We ran r2SCAN+rVV10 on CsCuO (Cmcm) and found that its bulk modulus is 24 GPa.
We ran r2SCAN on tetragonal Zr4PtAl (I422, #97) and found that its bulk modulus is 125 GPa.
We ran r2SCAN+rVV10 on Ag2Zn(SCN)4 (C2/c) and found that its bulk modulus is 17 GPa.
We ran r2SCAN on orthorhombic Ca2HfO4 (Pbam, #55) and found that its bulk modulus is 136 GPa.
When TaRhSi (Pnma) is calculated with r2SCAN+rVV10, the bulk modulus is 261 GPa.
When tetragonal HoFe4P2 (P42/mnm, #136) is calculated with r2SCAN, the bulk modulus is 146 GPa.
We ran r2SCAN on triclinic Ag8Zn3CoSc4F28 (P-1, #2) and found that its bulk modulus is 69 GPa.
When orthorhombic Sr2Pt3 (Cmce, #64) is calculated with r2SCAN, the bulk modulus is 90 GPa.
When orthorhombic tin(II) bromide iodide (Pnma, #62) is calculated with r2SCAN+rVV10, the bulk modulus is 15 GPa.
When tetragonal PrRh2P2 (P4/nmm, #129) is calculated with r2SCAN, the bulk modulus is 167 GPa.
We ran r2SCAN+rVV10 on orthorhombic CaNiIn2 (Cmcm, #63) and found that its bulk modulus is 67 GPa.
When hexagonal Hf2Sn (P63/mmc, #194) is calculated with r2SCAN, the bulk modulus is 121 GPa.
When orthorhombic Mg4PdGa3 (Pmm2, #25) is calculated with r2SCAN, the bulk modulus is 61 GPa.
When Cu2Ga2TeS3 (C2) is calculated with r2SCAN+rVV10, the bulk modulus is 79 GPa.
When monoclinic InAsS (P21/m, #11) is calculated with r2SCAN+rVV10, the bulk modulus is 36 GPa.
When orthorhombic K4P3 (Cmcm, #63) is calculated with r2SCAN, the bulk modulus is 19 GPa.
We ran r2SCAN on tetragonal ThNiSi (I41md, #109) and found that its bulk modulus is 128 GPa.
We ran r2SCAN on triclinic La11V4O26 (P-1, #2) and found that its bulk modulus is 94 GPa.
We ran r2SCAN+rVV10 on orthorhombic CaPtIn (Pnma, #62) and found that its bulk modulus is 85 GPa.
We ran r2SCAN on hexagonal Hf3CdC2 (P63/mmc, #194) and found that its bulk modulus is 148 GPa.
When monoclinic Sc3SiSe2 (C2/c, #15) is calculated with r2SCAN+rVV10, the bulk modulus is 87 GPa.
We ran r2SCAN+rVV10 on triclinic LiSiF5 (P-1, #2) and found that its bulk modulus is 50 GPa.
We ran r2SCAN on orthorhombic Y2Co2In (Cmmm, #65) and found that its bulk modulus is 75 GPa.
When orthorhombic FePd5 (Cmmm, #65) is calculated with r2SCAN, the bulk modulus is 185 GPa.